First-principles data

compound & symmetry & functional & result \\
\hline
Be₂Co₃Ge₂ & R-3m, no. 166 & a learned potential, harmonic, on a structure that the potential relaxed and DFT didn't & minimum optical mode frequency at Γ from a machine-learning force field (MLFF, imaginary modes negative) 126 1/cm; ML-potential frequency of the top Gamma-point phonon excluding the LO shift 463 1/cm; MLIP-predicted frequency of the softest cell-doubling mode (negative for an unstable mode) 78 1/cm; wavenumber of the largest imaginary mode from a machine-learned force field (written as negative, 0 if absent) 0 1/cm; maximum phonon frequency (machine-learning potential) 466 1/cm; average vibrational frequency calculated with a machine-learned force field 269 1/cm \\
V₂Ti₃AlN₃ & P4/mmm, no. 123 & r²SCAN & E_f -1.4 eV/atom \\
Ir3Ga3P4 & Im-3m & r²SCAN & magnetic moment per atom 0.0 Bohr magnetons per atom \\
SnTi₂ZrBa₄O₁₂ & P6₃mc, no. 186 & HSE06 & E_f -3.0 eV/atom \\